Simulation summary

compound	space group	system	theory	remark	energy per atom referenced to form 1 in space group P63mc [meV per atom]
moissanite-6H (silicon carbide)	-	initial space group P63mc, form 2	PBE+D3(BJ)	doubtful: it includes the strain energy of another functional's geometry	-0.09
wurtzite ZnS	P63mc	started as wurtzite	DFT (r2SCAN)	-	2.21